Computed values

Task: estimate the derived from HSE06 and from r²SCAN's bands fitted to HSE06's (with spin-orbit coupling) result for Bi2S3 in P-3m1 (temperature: 300, bands: hse06, carriers: electrons, doping: 19).
Answer: computed band gap in the presence of spin-orbit coupling 0.76 eV
Experimentally, Bi2S3 (Pnma) has a band gap of 1.27 eV.